First-principles data

formula & space group & functional & remark & net magnetic moment μ [μB per atom] & experimental value \\
\hline
orthorhombic Co-Ni-Pd compound CoNi$_{4}$Pd$_{3}$ & Cmmm, orthorhombic & hybrid DFT (HSE06) & - & 0.87 & - \\
PuPt & Pm-3m & DFT (r2SCAN) & - & 2.77 & PuPt (CrB type, Cmcm): saturation moment per atom 0.1 μB (approximate, magnetization) \\
AuCu3-type GdSn$_{3}$ & - & DFT (LDA) & not the ground state & 1.67 & - \\
rhombohedral V$_{3}$CrN$_{4}$ (vanadium chromium nitride) & R$\bar{3}$m, rhombohedral & PBEsol+SOC & doubtful & 0.25 & - \\